| Formula | Symmetry | Functional | Remark | Result |
|---|---|---|---|---|
| Bi2NiZrO6 | P21/c | r2SCAN+U | - | mean net atomic charge of Bi from Bader analysis 1.93 e; mean net atomic charge of Ni from Bader analysis 1.35 e; mean net atomic charge of Zr from Bader analysis 2.62 e; mean net atomic charge of O from Bader analysis -1.30 e |
| SrLaPt₄ | F-43m | r2SCAN meta-GGA | metallic, and in good metals electrons carry most of the heat | Pugh's ductility index (B/G) 2.57; longitudinal wave speed c_L 3.95 km s⁻¹; shear sound velocity 2.00 km s⁻¹; average elastic wave velocity v_m 2.24 km s⁻¹; T_Debye 246 K; minimum lattice thermal conductivity 0.60 W/m-K |
| YSc₂Ga₄ | Immm | r2SCAN meta-GGA | - | elastic tensor component C44 59.3 GPa; elastic tensor component C55 43.8 GPa; elastic tensor component C66 69.8 GPa |
| SrMgCu | P-62m | r2SCAN meta-GGA | - | calculated energy gap 0.00 eV |
| hexagonal potassium hexafluorogermanate | P6₃mc | HSE06 hybrid DFT | - | calculated energy gap 8.79 eV |
| SrSnO3 | R-3 | r2SCAN meta-GGA | - | elastic tensor component C11 224 GPa; elastic tensor component C12 120 GPa; elastic tensor component C13 73.2 GPa; elastic tensor component C33 163 GPa; elastic tensor component C44 49.1 GPa; elastic tensor component C14 6.7 GPa |
| CuPdSe₂ | P-1 | r2SCAN meta-GGA | - | worst-axis ρ_0λ 80.8 ×10⁻¹⁶ Ω m² |
| Ca7Pd2Ag2 | Imm2 | r2SCAN meta-GGA | - | nearest-neighbour bond length d(Ca–Pd) 2.96 Å; nearest-neighbour bond length d(Ca–Ag) 3.11 Å |